[TASK] AgMgNaF6 in P312, on the lattice of NaMgCuF6 (remark: doubtful: the cells may be in different spin or electronic states, so their differences needn't come from the stated change): theoretical band-gap energy = 0.00 eV
[DFT-HSE06] ZnAgLiGeTe4 in I-4: theoretical band-gap energy = 0.91 eV
[optB88-vdW] InZnHf2 in P4/mmm: theoretical band-gap energy = 0.00 eV
[DFT-HSE06] ordered Pb2ZnSe2.5Te0.5 in P-3m1, on the lattice of Pb4Cd2Se5Te: theoretical band-gap energy = 0.33 eV
[DFT-HSE06] spinel Hf3N4: theoretical band-gap energy = 1.93 eV; vs experiment: Hf3N4 (cubic Th3P4 type, I-43d): band gap = 1.8 eV (nearly direct; spectroscopy combined with theory, soft X-ray spectroscopy)
[r2SCAN+SOC] Pd3Pt3Cu2 in Immm: theoretical band-gap energy = 0.00 eV
[r2SCAN+SOC] Cu3Rh2 in R-3m, +1% biaxial strain in the (0001) plane: theoretical band-gap energy = 0.00 eV
[DFT-HSE06] CrV2Nb3 in Cmmm, +3.6% biaxial strain in the (001) plane, other dimensions held: theoretical band-gap energy = 0.00 eV
[DFT (LDA)] ordered Ba0.5Ca0.5AuBi in P-3m1, on the lattice of BaCaAu2Sb2: theoretical band-gap energy = 0.00 eV
[DFT-PBEsol] Li2SiSSe2 in Imm2, on the lattice of Li2GeSSe2: theoretical band-gap energy = 0.41 eV
[DFT-HSE06] Sr2BaO3 in Immm: theoretical band-gap energy = 3.75 eV
[DSH] LiHF in C2/m: theoretical band-gap energy = 13.73 eV
[r2SCAN+rVV10] Ge2Bi2O5 in P-3m1: theoretical band-gap energy = 0.00 eV
[DFT-r2SCAN] ordered MgSe0.25Te0.75 in R3m, on the lattice of Mg4STe3: theoretical band-gap energy = 2.68 eV
[DFT-HSE06] AuPd2V in P4/mmm, +1.5% uniaxial strain along [100]: theoretical band-gap energy = 0.00 eV
[HSE06+D3(BJ)] ZrSeS in Cm: theoretical band-gap energy = 0.97 eV; vs experiment: ZrSeS (P-3m1): band gap = 1.46 eV (single crystal, n-type, approximate)
[DFT (LDA)] CdGa2HfO6 in P-3m1: theoretical band-gap energy = 1.12 eV
[vdW-DF3-opt2] Zn3HgSe4 in Amm2: theoretical band-gap energy = 0.31 eV
[PBEsol+D3] α-Mg3Sb2: theoretical band-gap energy = 0.15 eV; vs experiment: band gap = 0.82 eV (α, 298 K)
[DFT-r2SCAN] ZrGeO4 in I41md, on the lattice of ZrPbO4: theoretical band-gap energy = 1.44 eV
[DFT-HSE06] BaCoIrCu in Cm: theoretical band-gap energy = 0.00 eV
[DFT-HSE06] TaNaLi2S4 in P-42m, +3% biaxial strain in the (001) plane: theoretical band-gap energy = 4.18 eV
[DFT-r2SCAN] NiCoFe3 in Cmcm: theoretical band-gap energy = 0.00 eV
[DFT-r2SCAN] Sn2Ir2Mg in P-3m1, -0.75% biaxial strain in the (11-20) plane: theoretical band-gap energy = 0.00 eV